First-principles data

Formula & Symmetry & System & Functional & Remark & Electron effective mass [electron masses] \\
\hline
CaMgCd₂Cl₈ & P2/m & - & PBEsol+D3(BJ) & - & 0.45 \\
ordered GaTe₀.₁₂₅Se₀.₈₇₅ & P3m1 & -2.4% biaxial strain in the (0001) plane, other dimensions held & PBEsol+D3 & - & 0.32 \\
Ga8PAs7 & Pm & - & GGA-PBE & - & 0.02 \\
YScAlInN₄ & Cm & -1.2% uniaxial strain along [001] & rSCAN & - & 0.45 \\
K₂O₆BrCl & R3m & +2.4% uniaxial strain along [1-100] & LDA & - & 0.97 \\
YAlO₃ & Imma & -1.5% uniaxial strain along [100] & GGA-PBEsol & - & 0.79 \\
Al₃Ga₄As₇ & R3m & - & LDA & - & 0.06 \\
ordered Hg₀.₅Zn₀.₅S & P6₃mc & +1.5% uniaxial strain along [1-100] & GGA-PBE & - & 0.06 \\
Zn2Cd2HgSe5 & P3m1 & - & RPBE & doubtful: the gap is so narrow that the bands may be inverted & 0.05 \\
Lu₃InGaN₅ & R3m & - & LDA & - & 0.38 \\
Sn₂LaTaO₆ & C2/m & - & GGA-PBE & - & 0.41 \\
KCuTiN₂ & P4̄m2 & - & LDA (VWN) & - & 0.45 \\